PBE+D3(BJ) gives BiSb$_{3}$Se$_{3}$Te$_{3}$ [R3m] a formation enthalpy of -0.24 eV per atom. PBE predicts that TiSi$_{4}$C$_{5}$ [R3m] (-2.4% biaxial strain in the (11-20) plane) has a cell parameter along the c axis of 38.01 Å, a density ρ of 3.444 g cm⁻³, a mean NN distance of 1.878 Å, a minimum distance from Ti to its nearest neighbors of 1.958 Å, a maximum first-shell Ti–neighbour separation r$_{max}$ of 2.032 Å and an ε$_{⊥}$ (normal to the (11-20) plane) of 1.200 %.